Compound & System & Method & Remark & Thermodynamic energy threshold E_thr at 0 K [eV] \\
\hline
gas-phase dissociative electron attachment e⁻ + AsH2(OSiMe3) → AsH(OSiMe3) + H⁻ & - & ωB97M-V//ωB97X-D3(BJ) & not checked against measurements & 2.14 \\
gas-phase dissociative ionization e⁻ + InH2(OSiMe3) → InH(OSiMe3) + H⁺ + 2 e⁻ & - & CCSD(T)//ωB97X-D3(BJ) & not checked against measurements & 16.54 \\
gas-phase dissociative electron attachment e⁻ + B(vinyl) → B + C2H3⁻ & - & ωB97M-V//ωB97X-D3(BJ) & not checked against measurements & 3.65 \\
the gas-phase dissociative ionization e⁻ + MoCp(CO) → MoCp + CO⁺ + 2 e⁻ & - & PBE0-D3(BJ)//ωB97X-D3(BJ) & not checked against measurements; a ground state's spin is unsure & 16.32 \\
the gas-phase dissociative ionization e⁻ + CH2FCH2 → C2H4 + F⁺ + 2 e⁻ & parent molecule: 2-fluoroethyl radical & CCSD(T)//ωB97X-D3(BJ) & not checked against measurements & 19.25 \\
gas-phase dissociative ionization e⁻ + IrMeF → IrMe + F⁺ + 2 e⁻ & - & CCSD(T)//ωB97X-D3(BJ) & not checked against measurements; a ground state's spin is unsure & 21.39 \\
gas-phase dissociative ionization e⁻ + SiEtF → SiEt⁺ + F + 2 e⁻ & - & CCSD(T)//ωB97X-D3(BJ) & not checked against measurements & 13.13 \\
GaCl(NH₃) + Cl⁺ + 2e⁻ channel in the electron ionization of gas-phase GaCl₂(NH₃) & - & ωB97M-V//ωB97X-D3(BJ) & not checked against measurements & 15.49 \\
dissociative electron attachment to gas-phase SiBr₂ yielding SiBr⁻ + Br & - & r²SCAN-D4//ωB97X-D3(BJ) & not checked against measurements & 2.25 \\
InH₂(CO) + H⁺ + 2e⁻ channel in the electron ionization of gas-phase InH₃(CO) & - & ωB97M-V//ωB97X-D3(BJ) & not checked against measurements & 16.56 \\
gas-phase dissociative ionization e⁻ + Si(allyl)F3 → Si(allyl)F2⁺ + F + 2 e⁻ & - & CCSD(T)//ωB97X-D3(BJ) & not checked against measurements & 14.29 \\
the gas-phase dissociative electron attachment e⁻ + V(OiPr)2 → V(OiPr)⁻ + OiPr & - & r²SCAN-D4//ωB97X-D3(BJ) & not checked against measurements & 4.20 \\
the gas-phase dissociative electron attachment e⁻ + HfFCl2 → HfFCl + Cl⁻ & - & ωB97M-V//ωB97X-D3(BJ) & not checked against measurements & 1.50 \\
GaI + Br⁺ + 2e⁻ channel in the electron ionization of gas-phase GaBrI & - & ωB97M-V//ωB97X-D3(BJ) & not checked against measurements & 13.26 \\
gas-phase dissociative ionization e⁻ + GaMe(OtBu) → GaMe + OtBu⁺ (rearranged) + 2 e⁻ & - & ωB97M-V//ωB97X-D3(BJ) & not checked against measurements & 8.14 \\
gas-phase dissociative ionization e⁻ + TiCl3(NHMe) → TiCl2(NHMe)⁺ + Cl + 2 e⁻ & - & r²SCAN-D4//ωB97X-D3(BJ) & not checked against measurements & 11.89 \\
AsH₂⁻ formation through loss of neutral OH in DEA to gaseous AsH₂(OH) & - & PBE0-D3(BJ)//ωB97X-D3(BJ) & not checked against measurements & 2.00 \\
gas-phase EI fragmentation VO(OH)₂ + e⁻ → [V(OH)₂]⁺ + O + 2e⁻ & - & PBE0-D3(BJ)//ωB97X-D3(BJ) & not checked against measurements & 13.33 \\
the gas-phase dissociative electron attachment e⁻ + AlCl(NHtBu) → AlCl⁻ + NHtBu & - & PBE0-D3(BJ)//ωB97X-D3(BJ) & not checked against measurements & 2.00 \\
gas-phase dissociative electron attachment e⁻ + IrCp(CO)(OH2) → Ir(CO)(OH2) + Cp⁻ & - & r²SCAN-D4//ωB97X-D3(BJ) & not checked against measurements & 1.07 \\
gas-phase dissociative ionization e⁻ + Si(OMe) → Si⁺ + OCH3 + 2 e⁻ & - & r²SCAN-D4//ωB97X-D3(BJ) & not checked against measurements & 12.66 \\
gas-phase dissociative electron attachment e⁻ + HfCp2H → HfCp2⁻ + H & - & r²SCAN-D4//ωB97X-D3(BJ) & not checked against measurements & 2.90 \\
gas-phase electron-impact dissociative ionization e + SnH₃(SH) → SnH₃⁺ + SH + 2e & - & PBE0-D3(BJ)//ωB97X-D3(BJ) & not checked against measurements & 10.70 \\
gas-phase dissociative electron attachment e⁻ + CoMe(CO)4 → Co(CO)4 + CH3⁻ & - & B2GP-PLYP-D3(BJ)//ωB97X-D3(BJ) & not checked against measurements; the double hybrid and the other functionals disagree; spin-contaminated & 2.94 \\